Simulation summary

Compound	Symmetry	System	Method	Remark	Substitution energy [eV]
beta-Al2TiO5	Cmcm	B substituting for Al, 1 in 12	r²SCAN+rVV10	-	3.30
ZrNbSn2S8	Pm	Al substituting for Sn (site 2 of 2), 1 in 8	LDA	doubtful: it includes the strain energy of another functional's geometry	-1.43
cubic ZrPdNiSn	F-43m	Nb_Zr center, on 1 of 8 sublattice sites	PBEsol	doubtful	1.41
trigonal CaPdIn	P31m	Li_Pd center (next to 3 Ca and 6 In), on 1 of 9 sublattice sites	PET-MAD-S 1.6 (machine-learned potential)	-	1.18
monoclinic LaGa3	C2/m	Al_Ga center (site 3 of 3), on 1 of 24 sublattice sites	PBEsol	-	0.22
D0a Cu3Al	-	Mg_Al center, on 1 of 8 sublattice sites	MACE-MPA-0 (machine-learned potential)	-	0.51
tetragonal Ni2InO4	I41/amd	S_O center, on 1 of 16 sublattice sites	PBEsol	-	1.83
LuCo3B2	P6/mmm	Y substituting for Lu, 1 in 6	PBEsol	-	0.22
orthorhombic WMoS2Se2	Pmn21	Nb_W center, on 1 of 4 sublattice sites	rVV10	-	-0.87
rhombohedral Sb2Te3	-	Lu substituting for Sb, 1 in 14	HSE06+D3(BJ)	-	-3.53
hexagonal RbTe	P-62m	Bi_Te center (site 2 of 2), on 1 of 18 sublattice sites	HSE06	doubtful: it includes the strain energy of another functional's geometry	1.72
AgCu2PS4	Pmn21	Mn substituting for P, 1 in 4	TM	doubtful: it includes the strain energy of another functional's geometry	-0.12